Simulation summary

Sc<sub>4</sub>FeTe (space group C2/c, no. 15), (001) surface, film thickness 10.1 Å | DFT (r2SCAN) | electron work function 3.3 eV
Sn<sub>5</sub>BiSe<sub>6</sub> (space group C2/m, no. 12), (010) surface, film thickness 18.6 Å | r2SCAN+SOC | electron work function 4.0 eV
Bi<sub>3</sub>SeS<sub>3</sub> (space group P2<sub>1</sub>/m, no. 11), (010) surface, film thickness 5.7 Å | DFT-PBEsol | electron work function 4.5 eV
Ti<sub>2</sub>Al (space group P-62m, no. 189), (10-10) surface, film thickness 13.0 Å | SG4 | electron work function 3.4 eV
Hf2VC3 (space group I4/mmm), (110) surface, 4.5 Å film | DFT-PBEsol | electron work function 3.3 eV
LaAuGaAl<sub>2</sub> (space group Imm2, no. 44), (100) surface, film thickness 4.3 Å | r2SCAN+SOC | electron work function 4.1 eV
Zr4AuGa (space group P4/mcc), (101) surface, 8.4 Å film | DFT-PBEsol | electron work function 3.7 eV
WRuB4 (space group P-6m2), (11-20) surface, 7.3 Å film | DFT (r2SCAN) | electron work function 4.8 eV
Zr<sub>5</sub>MnSb<sub>2</sub> (space group I4/mcm, no. 140), (101) surface, film thickness 12.2 Å | DFT (r2SCAN) (remark: doubtful) | electron work function 3.5 eV
Ta<sub>2</sub>Nb<sub>5</sub> (space group R-3m, no. 166), (0001) surface, film thickness 19.9 Å | DFT (LDA) | electron work function 4.2 eV
Ta<sub>3</sub>V<sub>2</sub>C<sub>5</sub>, (100) film, parent-cubic {211} orientation, thickness of about 9 Å, with replacement of the outermost tantalum by hafnium | v2-sregTM | electron work function 3.7 eV
IrRh (space group Pmmn), (110) surface, 4.4 Å film | hybrid DFT (HSE06) | electron work function 5.4 eV
SrCaAg3 (space group Cmcm), (010) surface, 13.9 Å film | PBEsol+D3(BJ) | electron work function 2.9 eV
Ti<sub>2</sub>Ge (space group P6<sub>3</sub>/mmc, no. 194), (11-20) surface, film thickness 13.4 Å | DFT-PBEsol | electron work function 4.3 eV
YbPb<sub>3</sub>, (111) film, approximately 8 Å thick, with Pd on the outermost Pb sites | hybrid DFT (HSE06) | electron work function 3.4 eV
NbPdZn<sub>2</sub> (space group P4/mmm, no. 123), (110) surface, film thickness 4.1 Å | DFT-PBEsol | electron work function 4.5 eV
Pt<sub>6</sub>Pd<sub>5</sub>Ga (space group Immm, no. 71), (001) surface, film thickness 5.8 Å | DFT (r2SCAN) | electron work function 5.3 eV
PdSbF<sub>6</sub> (space group Fm-3m, no. 225), (001) surface, film thickness 12.5 Å | DFT-PBEsol | electron work function 6.6 eV
Ti3In, (10-10) film, about 10 Å thick, with Bi for the outermost In | DFT-PBEsol | electron work function 4.1 eV
CaLa4Te5 (space group I4/mmm), (110) surface, 12.7 Å film | hybrid DFT (HSE06) | electron work function 2.9 eV
ZrNbAlC (space group P-6m2, no. 187), (11-20) surface, film thickness 6.3 Å | DFT-PBEsol | electron work function 3.2 eV
Ti<sub>4</sub>Ga<sub>5</sub>Sn (space group P4/m, no. 83), (110) surface, film thickness 9.0 Å | DFT (r2SCAN) | electron work function 3.7 eV
IrCo (space group P-3m1, no. 164), (10-10) surface, film thickness 9.2 Å | DFT (LDA) | electron work function 5.1 eV
YFe2Ge2 (space group I4/mmm), (100) surface, 5.9 Å film | DFT-PBEsol | electron work function 4.1 eV